According to r2SCAN + SOC, holes in PdSnS [No. 29] (remark: The undoped crystal's own electrons and holes change the coefficient by 10 μV/K or more up to 10¹⁹ per cm³ at 300 K, up to 10²⁰ at 600 K and up to 10²⁰ at 900 K, and the second set's often at heavier doping and lower temperature too. Those values, of which some even have their sign reversed, hang on the gap, and on giving electrons and holes the same relaxation time. r2SCAN usually makes a gap too narrow. HSE06 gives these bands a gap of 0.33 eV) has a (PF/τ)_max (300 K) of 20 ×10¹⁰ W/(m K² s), a (PF/τ)_max (600 K) of 47 ×10¹⁰ W/(m K² s) and a (PF/τ)_max (900 K) of 61 ×10¹⁰ W/(m K² s).

At the r2SCAN + SOC level, electrons in CdCl2 [R-3m] shows a (PF/τ)_max (300 K) of 2.5 ×10¹⁰ W/(m K² s), a (PF/τ)_max (600 K) of 7.0 ×10¹⁰ W/(m K² s) and a (PF/τ)_max (900 K) of 12 ×10¹⁰ W/(m K² s).

According to r2SCAN + SOC, holes in BeCdSn2As4 [No. 82] (remark: The undoped crystal's own electrons and holes change the coefficient by 10 μV/K or more up to 10¹⁸ per cm³ at 600 K and up to 10¹⁹ at 900 K, and the second set's often at heavier doping and lower temperature too. Those values, of which some even have their sign reversed, hang on the gap, and on giving electrons and holes the same relaxation time. r2SCAN usually makes a gap too narrow. HSE06 gives these bands a gap of 0.77 eV) has a peak relaxation-time-normalized power factor at 300 K with S at least 100 μV K⁻¹ in absolute value of 6.2 ×10¹⁰ W/(m K² s) and a peak relaxation-time-normalized power factor at 600 K with S at least 100 μV K⁻¹ in absolute value of 27 ×10¹⁰ W/(m K² s).

At the r2SCAN + SOC level, electrons in In5As3Se3 [No. 25] (remark: The undoped crystal's own electrons and holes change the coefficient by 10 μV/K or more up to 10¹⁸ per cm³ at 600 K and up to 10¹⁸ at 900 K, and the second set's often at heavier doping and lower temperature too. Those values hang on the gap, and on giving electrons and holes the same relaxation time. r2SCAN usually makes a gap too narrow. HSE06 gives these bands a gap of 0.85 eV) shows a (PF/τ)_max (300 K) of 1.1 ×10¹⁰ W/(m K² s), a (PF/τ)_max (600 K) of 2.9 ×10¹⁰ W/(m K² s) and a (PF/τ)_max (900 K) of 5.4 ×10¹⁰ W/(m K² s).